PbSi5 (Fmm2), at 0.5 GPa by DFT (PBEsol) => average volume per atom 23.8 Å3/atom
tetragonal Y4LuP5 (I4/m, no. 87) by OFR2 => average volume per atom 22.0 Å3/atom
NiHgF6 (R-3) by DFT (r2SCAN) => calculated minimum direct band gap 1.714 eV
corundum-type In2O3 (R-3c, no. 167), +4.5% shear deformation between [1-100] and [11-20] by hybrid DFT (HSE06) => average nearest-neighbour interatomic distance 2.116 Å, distance from oxygen to the closest atom in its first coordination shell 2.111 Å, longest O–X distance (X = first-shell neighbor) 2.287 Å
monoclinic Ba3Tl2P4 (C2/c, no. 15) by DFT (r2SCAN) => ΔH_f -0.79 eV atom⁻¹
rhombohedral Ge5Si2 (R3m, no. 160), pressure: 3 GPa by DFT (r2SCAN) => hole effective mass (harmonic mean over directions) 0.121 mₑ
tetragonal Pb5GeSe3S3 (P4/mmm, no. 123) by DFT (r2SCAN) => average volume per atom 27.1 Å3/atom
hexagonal Ti2TaCu6 (P6/mmm, no. 191) by EAM (force field) => elastic constant C44 28.07 GPa, polycrystalline Poisson's ratio ν (Hill average) 0.328, aggregate compressional wave velocity V_P 4.570 km/s, polycrystalline transverse sound velocity 2.314 km/s, Debye temperature (elastic) 321.1 K
LuF3 (P63/m) by PBEsol+U => G_VRH 41.62 GPa, isotropic Young's modulus in the Voigt–Reuss–Hill (VRH) scheme 106.8 GPa, elastic constant C11 112.0 GPa, elastic constant C12 56.08 GPa, elastic constant C13 58.29 GPa
CsNa2VO4 (I-42m) by DFT (PBEsol) => ΔH_f -2.15 eV atom⁻¹
CrPt4CoP (P4/mmm) by BEEF-vdW => magnetization M 0.67 μ_B/atom
orthorhombic Pb2Hg3S2Te3 (Imm2, no. 44), pressure: 6 GPa by WC => density of states within about 0.2 eV of the Fermi energy 0.249 states/eV per atom